DFT results

We ran PBEsol on HSE06 geometries on the yttrium-lithium pair (Y_Al–Li_Al) in aluminium nitride (AlN) (charge -1, spin 1/2, about Cs symmetry, nucleus: Li with 4 N at 1.95 to 2.18 Å, part of the defect, 2.18 Å from the atom with the most spin) and found that its isotropic ⁷Li hyperfine coupling a is 0.82 MHz, its axial ⁷Li hyperfine coupling b (A∥ = a + 2b) is 1.45 MHz, its quadrupole coupling eQVzz/h of ⁷Li is -0.27 MHz and its net spin on the atom (in its Voronoi cell) is 0.015 electrons.